Simulation summary

antipolar orthorhombic (Pbca) Hf0.75Zr0.25O2 with Sr on 6.25% of the cation sites and compensating vacancies on 3.12% of the O sites, stress-free, one quasi-random Hf23Zr7Sr2O62 cell
functional: HSE06 on r2SCAN+rVV10 geometries
remark: not checked against measurements
highest occupied level relative to that of the polar Pca2_1 phase, aligned at the anions: -0.11 eV
lowest unoccupied level relative to that of the polar Pca21 phase, aligned at the anions: 0.35 eV